Within LDA, a freestanding sheet of PtSn2S6 is found to have an enthalpy of formation of -0.50 eV per atom.
Hg4SiS6 [Cc] was studied in AM05, where its enthalpy of formation equals -0.40 eV per atom.
Ga5AlAsSb5 [Cm] was studied in SevenNet-0 (machine-learned potential), where its enthalpy of formation equals -0.17 eV per atom.
Ba3Sn3SiGe2 [R32] was studied in SevenNet-0 (machine-learned potential), where its enthalpy of formation equals -0.53 eV per atom.
Within PBEsol, ScSbSeTe2 [Imm2] is found to have an enthalpy of formation of -0.52 eV per atom.
LiCuB2Si2 [P-3m1] was studied in TPSS (remark: doubtful: it includes the strain energy of another functional's geometry), where its enthalpy of formation equals 0.14 eV per atom.
Au2AgSn [P-6m2] was studied in PBE, where its enthalpy of formation equals -0.03 eV per atom.
CoNi6O8 [I4/mmm] was studied in PBE+U, where its enthalpy of formation equals -1.21 eV per atom.
In4AlAs5 [I-4] was studied in LDA (remark: doubtful: it includes the strain energy of another functional's geometry), where its enthalpy of formation equals -0.23 eV per atom.
Pd4FePt3 [I4/mmm] was studied in r2SCAN, where its enthalpy of formation equals -0.13 eV per atom.
In4AlAsSb4 [R3m] was studied in PBE, where its enthalpy of formation equals -0.14 eV per atom.
SiGeO4 [Cmmm] was studied in r2SCAN+D3(BJ), where its enthalpy of formation equals -2.38 eV per atom.